Computed values

4H-silicon carbide in P6_3mc, no. 186, pair made of substitutional Sc on the Si site and substitutional Mg on the Si site, 4H polytype, charge 0, spin 3/2, on the hexagonal site of Si and the quasi-cubic site of Si, about Cs symmetry, nucleus: Si with 4 C at 1.85 to 1.89 Å, 3.49 Å from the atom with the most spin, mean of 2 alike by HSE06 (remark: the ground state is unsure; the isotropic part lacks core polarization) => ²⁹Si isotropic hyperfine coupling constant 8.66 MHz, anisotropic part b of the silicon-29 hyperfine interaction (where A∥ = a + 2b) -0.46 MHz
diamond cubic silicon, Be interstitial, charge +1, spin 1/2, about D3d symmetry, nucleus: Si with 4 Si at 2.35 to 2.36 Å, 5.25 Å from the atom with the most spin, mean of 6 alike by PBEsol on HSE06 geometries (remark: the isotropic part lacks core polarization) => ²⁹Si isotropic hyperfine coupling constant -10.8 MHz, anisotropic part b of the silicon-29 hyperfine interaction (where A∥ = a + 2b) -0.34 MHz